Simulation summary

amorphous InGaZnO_x (In/Ga/Zn molar ratio 1/4/1), O atom (bonded to 1 In and 2 Ga; to 2 In and 2 Ga without the defect; 2.46 Å from the defect) at an O vacancy (charge 0; the missing O was bonded to 1 In, 2 Ga and 1 Zn; nearest metals Ga at 1.5 Å, Zn at 1.8 Å, In at 2.3 Å, Ga at 2.8 Å and Zn at 3.1 Å)
functional: LAK on r2SCAN geometries
remark: such values missed their lab check; a learned potential made the glass
¹⁷O quadrupolar coupling constant C_Q: 4.26 MHz

amorphous indium-gallium oxide (3:1 In:Ga), O atom (neighbours In at 2.03 Å (which has 4 O), In at 2.18 Å (5 O), In at 2.20 Å (5 O); 2.93 Å from the defect) at an O vacancy (charge +1; the missing O was bonded to 2 In and 1 Ga; nearest metals Ga at 1.7 Å, In at 2.3 Å, In at 2.4 Å, In at 3.1 Å and Ga at 3.5 Å)
functional: LAK on r2SCAN geometries
remark: not checked against measurements; a learned potential made the glass; this form is never the stable one in HSE06
isotropic component of the ¹⁷O hyperfine tensor: -37.3 MHz
¹⁷O hyperfine principal value (smallest in magnitude): -26.7 MHz
oxygen-17 principal hyperfine parameter A of intermediate magnitude: -27.0 MHz
largest-magnitude principal value of the ¹⁷O hyperfine tensor: -58.3 MHz

CaTiO3 (perovskite, 8 f.u.) with 1 In-for-Ti and 1 Ta-for-Ti substitutions, most favorable arrangement found, cell and ions relaxed, space group P1, pseudo-cubic axes with a ≤ b ≤ c, monodomain fixed-strain response at 0 K
functional: DFT (PBEsol)
remark: the same calculation in r2SCAN+rVV10 missed its lab check; the cell is polar, so this may be a frozen ferroelectric's response; r2SCAN+rVV10 overestimates undoped CaTiO3's permittivity
εr along a between E = −1 and +1 MV/cm: 139
change in a-axis polarization from 0 to 1 MV/cm for the field polarity with the smaller response: 9.09 μC/cm²
capacitive energy density at an a-axis electric field of 1 MV/cm with the stiffer polarity: 3.98 J/cm³
induced polarization P_ind (1 MV/cm, E ∥ a, softer sense): 15.40 μC/cm²
energy-storage density W at E = 1 MV/cm (E ∥ a, softer sense): 6.12 J/cm³

Ir(111) with a quarter monolayer of O adsorbed at fcc hollows in a (2×2) pattern, O atom (bonded to N) of intact adsorbed Co(CO)3(NO), at a coverage of 0.98/nm²
functional: PBEsol ΔSCF on r2SCAN+rVV10 geometries
remark: not checked against measurements; partly dissociated, with a bond stretched by over 18%; at best metastable, as a reacted form is lower
O 1s binding energy shift relative to O bonded to N in gas-phase Co(CO)3(NO) (work function of the adsorbate-free surface added): -3.43 eV